Calculations on HgMg7S6Se2 (P3m1) with r²SCAN yield a heat of formation of -1.42 eV atom⁻¹.
With HSE06, we obtain for tetragonal MgZn4STe4 (I-4m2, No. 119) a cell parameter a of 4.284 Å, a unit-cell edge length c of 30.33 Å, a theoretical density of 4.941 g cm⁻³, an average distance from each atom to its closest neighbor of 2.598 Å, a smallest first-neighbour distance of zinc of 2.450 Å and a maximum distance from Zn to its first-shell neighbors of 2.649 Å.
Calculations on rhombohedral Sr2TeBr2 (R-3m, No. 166) with vdW-DF-cx yield a B_0 of 25 GPa.
Calculations on Li2RhGa (F-43m) (-1.2% biaxial strain in the (001) plane) with N12 yield a density of states within about 0.2 eV of the Fermi energy of 0.333 states/eV per atom, a Fermi-surface average of v_F of 7.673 10⁵ m/s, a strain energy of 1.327 meV/atom and a ⟨σ_∥⟩ (tension positive) of -1.133 GPa.
With PET-MAD-S 1.6 (machine-learned potential), we obtain for orthorhombic In5P3Sb2 (Imm2, No. 44) a softest optical mode frequency at q = 0 (negative if unstable) of 41.38 1/cm.
Calculations on Ru8Sn (I4/mmm) with PET-OMat-S (machine-learned potential) (remark: without LO-TO splitting) yield a highest phonon wavenumber at q = 0 (without LO–TO splitting) of 236 1/cm.
With rev-vdW-DF2, we obtain for trigonal hafnium tin telluride HfSnTe4 (P-3m1, No. 164) (at p = 8 GPa) a density of states within about 0.4 eV of the Fermi energy of 0.429 states/eV per atom.
With WC, we obtain for tetragonal titanium nickel germanide TiNi6Ge (P4/mmm, No. 123) a cell volume per atom of 11.2 Å³ per atom.
Calculations on orthorhombic Mg-Zr-Pt-Ga compound MgZrPt4Ga2 (Amm2, No. 38) with r²SCAN yield a maximum distance from Zr to its first-shell neighbors of 2.989 Å.
Calculations on Ti3WAlCo (Amm2) with EAM (force field) yield a softest optical mode frequency at q = 0 (negative if unstable) of 52.39 1/cm.
Calculations on tetragonal Mg2Zn2SSe3 (P-421m, No. 113) with HSE06 yield a calculated minimum direct band gap of 3.089 eV and a median energy of optical excitations of 7.157 eV.
Calculations on tetragonal Ba-Cu-Sn compound BaCu2Sn2 (P4/nmm, No. 129) with r²SCAN (remark: doubtful) yield a density of states within about 0.2 eV of the Fermi energy of 0.529 states/eV per atom.